Computed values

crystal & symmetry & theory & remark & bulk elastic modulus [GPa] \\
\hline
GdIG (Fe5Gd3O12) & - & PET-OMat-S (machine-learned potential) & - & 144 \\
rhombohedral GaRuH6 & R-3 & DFT-HSE06 & doubtful: it relaxed to a cell whose proportions differ from the given one's by over 8% & 34 \\
tetragonal Pd5MnP & P4/mmm & MACE-MPA-0 (machine-learned potential) & - & 151 \\
monoclinic ZnLi2SiS2Te2 & C2 & PET-MAD-S 1.6 (machine-learned potential) & - & 39 \\
orthorhombic Mn3Pt3Hf2 & Pmmm & MACE-MPA-0 (machine-learned potential) & - & 184 \\
Sc4C3P & R-3m & PET-OMat-S (machine-learned potential) & - & 124 \\
rhombohedral HfZnO3 & R3c & vdW-DF & - & 166 \\
MgCd2HgS4 & P3m1 & DFT-HSE06 & - & 59 \\
ScBi3Sb2Se9 & P3m1 & MACE-MPA-0+D3(BJ) (machine-learned potential) & - & 38 \\
rhombohedral GaInSc2O6 & R3 & MACE-MPA-0 (machine-learned potential) & - & 166 \\
rhombohedral SnIn2Au2Sb & R3m & DFT-r2SCAN & - & 73 \\
orthorhombic InRe5 & Cmmm & DFT-PBEsol & - & 298 \\
tetragonal PdAuSc & P4/mmm & PET-OMAD-S (machine-learned potential) & - & 131 \\
trigonal SnMnCl6 & P312 & MACE-MPA-0 (machine-learned potential) & not the ground state & 30 \\
orthorhombic Co4Zr3Ta & Pmmm & MACE-MPA-0 (machine-learned potential) & - & 132 \\
monoclinic GaIn4P3As2 & Cm & PET-MAD-S 1.6 (machine-learned potential) & - & 62 \\